Calculated properties

At the HSE06 level, Hf(Zr) in YZr2Zn9 in C2/m (1 out of 6) shows a ΔE_sub of 0.3 eV.
According to MACE-MPA-0 (machine-learned potential), Sn(P) (next to 4 In) in In7AlP2Sb6 in Pm (1 out of 4) has a ΔE_sub of 0.3 eV.
At the LDA level, Bi(Se) in Hf2TiS4Se2 in P-3m1 (1 out of 8) (remark: doubtful: it includes the strain energy of another functional's geometry) shows a ΔE_sub of 2.3 eV.
At the r²SCAN level, Nb(Ta) in MgTaNi2 in P4/mmm (1 out of 8) shows a ΔE_sub of 0.2 eV.
At the PET-OMat-S (machine-learned potential) level, Zn(Co) in SrCo2PAs in I4mm (1 out of 10) shows a ΔE_sub of 1.2 eV.
According to r²SCAN, In(Ga) (site 1 of 4) in Ga6P2As3Sb in Pmm2 (1 out of 12) has a ΔE_sub of 0.3 eV.
According to WC, Zn(In) (site 2 of 3) in In3Al2N3P2 in Cm (1 out of 9) (remark: doubtful: it includes the strain energy of another functional's geometry) has a ΔE_sub of 0.0 eV.
At the HSE06 level, Mg(Ti) in Ti2PdAl8 in P4/mmm (1 out of 8) (remark: doubtful) shows a ΔE_sub of 1.6 eV.
According to r²SCAN, In(Al) in LuAuAl in P31m (1 out of 9) has a ΔE_sub of 0.3 eV.
According to AM05, Ga(Ge) in CaYAuGe in F-43m (1 out of 8) (remark: doubtful: it includes the strain energy of another functional's geometry) has a ΔE_sub of 0.2 eV.
At the HSE06 level, Be(Al) (next to 5 As and 1 P) in GaAl6P3As4 in C2/m (1 out of 18) (remark: doubtful: it includes the strain energy of another functional's geometry) shows a ΔE_sub of 1.2 eV.
According to HSE06+D3(BJ), P substituting for S (3-fold site) in Sb2S2Se in C2/m (1 in 12) (remark: doubtful: it includes the strain energy of another functional's geometry) has a ΔE_sub of 1.7 eV.
According to HSE06, Nb(Ta) (next to 8 Co and 4 Ru) in Ta2Ru3Co3 in P-4m2 (1 out of 8) (remark: doubtful: it includes the strain energy of another functional's geometry) has a ΔE_sub of 0.3 eV.
According to PET-MAD-S 1.6 (machine-learned potential), Ge(Al) in ordered In0.5Al0.5Sb in R3m (1 out of 7) has a ΔE_sub of 1.0 eV.
According to PBEsol, Hf substituting for Ta (site 2 of 2) in TaSi2C3 in Cm (1 in 6) has a ΔE_sub of -0.7 eV.
At the PET-OMat-S (machine-learned potential) level, Fe(Mn) in L10 MnAl (1 out of 16) shows a ΔE_sub of 0.0 eV.
At the OFR2 level, Al(Pb) (next to 6 Te) in Pb7S2Te5 in P-1 (1 out of 14) (remark: doubtful: it includes the strain energy of another functional's geometry) shows a ΔE_sub of 0.7 eV.
According to HSE06, Ni substituting for Pt in Pt6Ga8Ge in R-3 (1 in 12) has a ΔE_sub of 0.8 eV.
According to HSE06, Te substituting for Bi in MgBi2O6 in P42/mnm (1 in 8) (remark: doubtful: it includes the strain energy of another functional's geometry) has a ΔE_sub of -1.3 eV.
At the GAM level, O(N) (next to 1 Hf and 5 Ti) in ordered Hf0.5Ti2.5N2 in P-1 (1 out of 12) (remark: doubtful: it includes the strain energy of another functional's geometry) shows a ΔE_sub of -1.5 eV.
According to PBEsol, Mo substituting for Ti (site 2 of 2) in La4Ti3O12 in R-3 (1 in 6) has a ΔE_sub of 4.4 eV.
At the optB88-vdW level, Ti(Hf) in Hf3N in R-3c (1 out of 24) (remark: doubtful: it includes the strain energy of another functional's geometry) shows a ΔE_sub of 0.2 eV.
At the BEEF-vdW level, P(B) in cubic BAs in F-43m (1 out of 27) (remark: doubtful) shows a ΔE_sub of 3.3 eV.
At the r²SCAN+SOC level, Sn(Ga) in TaNiGa in P31m (1 out of 9) shows a ΔE_sub of 1.3 eV.